{"formula": "Ru2ScB3", "sg": "#63", "case": "99Ru Mössbauer resonance", "xc": "DFT-r2SCAN", "mean isomer shift against Ru metal [mm/s]": -0.26}
{"formula": "Al16Ru7Zr6", "sg": "#225", "case": "99Ru Mössbauer resonance", "xc": "DFT-r2SCAN", "mean isomer shift against Ru metal [mm/s]": -0.16}
{"formula": "TiTa5Ru6", "sg": "Immm", "case": "99Ru Mössbauer spectrum", "xc": "DFT-r2SCAN", "mean isomer shift against Ru metal [mm/s]": 0.01}
{"formula": "VW2Ru9", "sg": "P4/mmm", "case": "99Ru Mössbauer spectrum", "xc": "DFT-r2SCAN", "mean isomer shift against Ru metal [mm/s]": 0.06}
{"formula": "Ru2Bi4O11", "sg": "#2", "case": "99Ru Mössbauer resonance", "xc": "DFT-r2SCAN", "mean isomer shift against Ru metal [mm/s]": 0.00}
{"formula": "Zr2Ru3Ga2", "sg": "C2/m", "case": "99Ru Mössbauer spectrum", "xc": "DFT-r2SCAN", "mean isomer shift against Ru metal [mm/s]": -0.31}
{"formula": "Ru5WV2", "sg": "#55", "case": "99Ru Mössbauer resonance", "xc": "DFT-r2SCAN", "mean isomer shift against Ru metal [mm/s]": -0.01}
{"formula": "Ru5MoNb2B2", "sg": "#127", "case": "99Ru Mössbauer resonance", "xc": "DFT-r2SCAN", "mean isomer shift against Ru metal [mm/s]": -0.08}
{"formula": "Ru5Zr2MgSi2", "sg": "#127", "case": "99Ru Mössbauer resonance", "xc": "DFT-r2SCAN", "mean isomer shift against Ru metal [mm/s]": -0.33}
{"formula": "Ru2NbSc", "sg": "#51", "case": "99Ru Mössbauer resonance", "xc": "DFT-r2SCAN", "mean isomer shift against Ru metal [mm/s]": -0.03}
{"formula": "Ru3HfSc2", "sg": "#164", "case": "99Ru Mössbauer resonance", "xc": "DFT-r2SCAN", "mean isomer shift against Ru metal [mm/s]": -0.11}
{"formula": "Ru12Ca2P7", "sg": "#174", "case": "99Ru Mössbauer resonance", "xc": "DFT-r2SCAN", "mean isomer shift against Ru metal [mm/s]": -0.43}
{"formula": "SnRu2LaP", "sg": "#129", "case": "99Ru Mössbauer resonance", "xc": "DFT-r2SCAN", "mean isomer shift against Ru metal [mm/s]": -0.37}
{"formula": "Ru5MoV6", "sg": "#65", "case": "99Ru Mössbauer resonance", "xc": "DFT-r2SCAN", "mean isomer shift against Ru metal [mm/s]": 0.09}
{"formula": "Ti5Ru4Ir", "sg": "P4/mmm", "case": "99Ru Mössbauer spectrum", "xc": "DFT-r2SCAN", "mean isomer shift against Ru metal [mm/s]": 0.02}
{"formula": "Ru2CoO6", "sg": "#65", "case": "99Ru Mössbauer resonance", "xc": "DFT-r2SCAN", "mean isomer shift against Ru metal [mm/s]": -0.03}
{"formula": "Ru5FeTi6", "sg": "#71", "case": "99Ru Mössbauer resonance", "xc": "DFT-r2SCAN", "mean isomer shift against Ru metal [mm/s]": 0.06}
{"formula": "Ru2LaSb2", "sg": "#129", "case": "99Ru Mössbauer resonance", "xc": "DFT-r2SCAN", "mean isomer shift against Ru metal [mm/s]": -0.51}
{"formula": "Ru3Ba2B5", "sg": "#5", "case": "99Ru Mössbauer resonance", "xc": "DFT-r2SCAN", "mean isomer shift against Ru metal [mm/s]": -0.09}
{"formula": "Sc2ZrRu3", "sg": "P-3m1", "case": "99Ru Mössbauer spectrum", "xc": "DFT-r2SCAN", "mean isomer shift against Ru metal [mm/s]": -0.10}
{"formula": "Sn2Ru2Sc", "sg": "#59", "case": "99Ru Mössbauer resonance", "xc": "DFT-r2SCAN", "mean isomer shift against Ru metal [mm/s]": -0.46}
{"formula": "Sc4Ru3Ge", "sg": "R-3m", "case": "99Ru Mössbauer spectrum", "xc": "DFT-r2SCAN", "mean isomer shift against Ru metal [mm/s]": -0.10}
{"formula": "Ru5CrSc2B2", "sg": "#127", "case": "99Ru Mössbauer resonance", "xc": "DFT-r2SCAN", "mean isomer shift against Ru metal [mm/s]": -0.09}
{"formula": "Ru4VNb5", "sg": "#123", "case": "99Ru Mössbauer resonance", "xc": "DFT-r2SCAN", "mean isomer shift against Ru metal [mm/s]": 0.04}